{"compound": "Ti2Pt3Pd3", "space_group": "P63/mmc", "system": "neutral Pt-on-Pd antisite, 48-atom cell", "method": "DFT (r2SCAN)", "density of states within about 0.4 eV of the Fermi level [states/eV per atom]": 0.362}
{"compound": "L11 PtCu", "space_group": "R-3m", "system": "Cd substituting for Pt, 25% Cd", "method": "PBEsol+SOC", "density of states within about 0.4 eV of the Fermi level [states/eV per atom]": 0.501}
{"compound": "AuBi2Sb", "space_group": "R-3m", "system": "neutral Bi vacancy, 28-atom cell", "method": "optB86b-vdW", "density of states within about 0.4 eV of the Fermi level [states/eV per atom]": 0.497}
{"compound": "Ti2MnPt2PdAl2", "space_group": "P-4m2", "system": "neutral Al on the Ti site (Al_Ti), calculated in a cell of 32 atoms", "method": "BEEF-vdW", "density of states within about 0.4 eV of the Fermi level [states/eV per atom]": 0.527}
{"compound": "WTiIr2O8", "space_group": "Cmm2", "system": "neutral missing Ir atom (v_Ir) (site 2 of 2), calculated in a cell of 24 atoms", "method": "LAK", "density of states within about 0.4 eV of the Fermi level [states/eV per atom]": 0.351}
{"compound": "SnMoSe3Te", "space_group": "P3m1", "system": "Sb substituting for Te, 1 in 4", "method": "HSEsol", "density of states within about 0.4 eV of the Fermi level [states/eV per atom]": 0.191}
{"compound": "Ca6Zn5Ga", "space_group": "Cmmm", "method": "SG4", "density of states within about 0.4 eV of the Fermi level [states/eV per atom]": 0.623}
{"compound": "Y2Co3ZnGe4", "space_group": "P-4m2", "system": "neutral Zn on the Y site (Zn_Y), calculated in a cell of 30 atoms", "method": "DFT (r2SCAN)", "density of states within about 0.4 eV of the Fermi level [states/eV per atom]": 0.547, "spin polarisation near the Fermi level [%]": -10.22, "net spin moment of the cell [μB]": 4.403, "largest spin moment on one atom [μB]": 1.644}
{"compound": "CaFe6Ge6", "space_group": "P6/mmm", "method": "DFT (r2SCAN)", "remark": "doubtful: the run may have ended in a false, metastable or unconverged electronic or spin state", "density of states within about 0.4 eV of the Fermi level [states/eV per atom]": 0.614, "largest spin moment on one atom [μB]": 2.318}
{"compound": "MgTiCu4In2", "space_group": "P4/mmm", "system": "substitutional vanadium impurity at the Ti site, substituted fraction x = 1/4", "method": "DFT (r2SCAN)", "density of states within about 0.4 eV of the Fermi level [states/eV per atom]": 0.354}
{"compound": "Pd3Ni", "space_group": "C2/m", "system": "Pt substituting for Pd (site 1 of 3), 1 in 24", "method": "DFT (PBEsol)", "density of states within about 0.4 eV of the Fermi level [states/eV per atom]": 1.546, "spin polarisation near the Fermi level [%]": -39.55, "net spin moment of the cell [μB]": 13.29, "largest spin moment on one atom [μB]": 0.853}
{"compound": "Hf3NbCN2", "space_group": "Imm2", "method": "r2SCAN+SOC", "density of states within about 0.4 eV of the Fermi level [states/eV per atom]": 0.424}
{"compound": "ZrCo3B2", "space_group": "R-3m", "system": "substitutional Ta impurity at the Zr site (Ta_Zr) (site 1 of 2), substituted fraction x = 1/6", "method": "MS0", "density of states within about 0.4 eV of the Fermi level [states/eV per atom]": 0.473}
{"compound": "Ga4N2PAs", "space_group": "Cm", "system": "neutral N on the P site (N_P), calculated in a cell of 32 atoms", "method": "hybrid DFT (HSE06)", "density of states within about 0.4 eV of the Fermi level [states/eV per atom]": 0.052}
{"compound": "HfZrS2Te2", "system": "Bi substituting for Te (next to 2 Hf and 1 Zr) in a sheet, 12.5% Bi", "method": "DFT (PBEsol)", "density of states within about 0.4 eV of the Fermi level [states/eV per atom]": 0.305}
{"compound": "YNiP", "space_group": "P63/mmc", "system": "substitutional Co impurity at the Ni site (Co_Ni), substituted fraction x = 1/12", "method": "DFT (LDA)", "density of states within about 0.4 eV of the Fermi level [states/eV per atom]": 0.526}